Simulation summary

DFT-r2SCAN gives fcc copper a net magnetic moment of 0.0 μB/atom.

DFT-HSE06 gives Th₃N₂S₂F₂ (#107) a calculated least direct gap of 1.05 eV.

rev-vdW-DF2 predicts that TlAc₂I₂ (#166) has a volume of 42 Å³/atom.

DFT-r2SCAN predicts that Rh₆Ir₄Ge (#12) has a density of 15.79 g/cm³, an energy above competing phases of 81 meV/atom, a cohesive energy of 5.98 eV/atom and a states at Fermi level of 1.02 per eV per atom.

DFT-r2SCAN gives CsPd₃Pb₅ (#191) a formation energy of -0.3 eV/atom.

DFT-r2SCAN predicts that Pd₂Bi (#139) has a volume of 19 Å³/atom.

VASP (PBEsol, Makov-Payne) gives 3-fold coordinated VO with neighboring Si and Sc in ZrO₂ for Δμ(O) = −3 eV a relaxation energy of the first electron of 0.993 eV, an optical depth of the first electron of 1.27 eV, a correlation energy U of -0.551 eV and a binding energy of 1.59 eV.

DFT-PBE gives the (11-20) surface of BaRh (P63/mmc) a work function of 2.4 eV.

r2SCAN+rVV10 predicts that CsHf₃ZrN₅ (#6) (nonmagnetic calculation) has a volume of 18 Å³/atom.

DFT-r2SCAN gives TaWSi4 (P6222) (anion: Si) an energy of hydrolysis to SiH4 of -1.51 eV per H₂O.

VASP (PBEsol with hybrid band edges) predicts that 4H-SiC, doped with 10^19.55 cm⁻³ Al, grown at 1900 °C with anion share 1 has a log10 of the holes per cm³ of 17.13, a log10 of the compensating charge per cm³ of 16.54 and a supersaturation of -0.299 eV.

r2SCAN+rVV10 predicts that TlCdI₃ (thallium cadmium triiodide) (#62) has a density of 6.44 g/cm³, an energy above competing phases of 2 meV/atom and a cohesive energy of 2.33 eV/atom.